Computed values

[r2SCAN+rVV10] amorphous Se-Ge-Sb (31 at.% Ge and 31 at.% Sb, balance Se) (remark: a learned potential made the glass): density ρ = 5.19 g cm⁻³